Calculated properties

| crystal | system | method | ionization potential [eV] |
|---|---|---|---|
| InSe | sheet | PBEsol | 5.43 |